DFT results

r2SCAN+rVV10 predicts that IrTcB4 (Pmm2) has a heat of formation of -0.3 eV per atom.
r2SCAN gives cubic rubidium trifluorocadmate a high-frequency dielectric constant ε∞ of 2.30, a frequency of the lowest Γ-point optical mode of 69 cm⁻¹ and a frequency of the highest optical mode at the Γ point (LO–TO splitting included) of 476 cm⁻¹.
HSE06 gives ScLiSe2 (P3m1) a theoretical electronic band gap of 2.4 eV.
PBE gives Re3Nb3Si2P (P-62m) a heat of formation of -0.5 eV per atom.